DFT results

NbMoPt₄Si₆ (Pm), Co at the Pt position (site 3 of 4), 1 of 8 replaced | DFT (PBE) (remark: doubtful: it includes the strain energy of another functional's geometry) | substitution energy 1.0 eV
MgCdS2 (R3m), Br substituting for S (next to 1 Cd and 3 Mg), 1 in 14 | DFT (PBEsol) | substitution energy 1.2 eV